Computed values

Au₂In₄Pb intermetallic (space group I4mm) | OFR2 (remark: doubtful: it includes the strain energy of another functional's geometry) | formation energy from the elements -0.07 eV per atom
Co₂Cu₄AgMg intermetallic (space group Pmm2) | r2SCAN | DOS within ~0.2 eV of EF 0.402 states/eV per atom | spin polarization around the Fermi energy -33.46 % | highest spin magnetic moment among all atomic sites 1.794 μ_B
cubic SnTe, -2.4% axial strain in the [001] direction | AM05 | energy difference ΔE with respect to the unstrained lattice 7.990 meV/atom | longitudinal stress in uniaxial tension (+) or compression (−) -3.543 GPa
C₆H₁₂Cl₂HgN₄S₃ (space group P-1) | HSE06+D3 | crystal density 2.460 g/cc | avg. NN distance rNN 1.309 angstrom | cell length a 7.708 angstrom | cell parameter along the b axis 8.826 angstrom | c lattice constant 11.12 angstrom | mean first-shell distance ⟨R⟩ for the S site 1.665 angstrom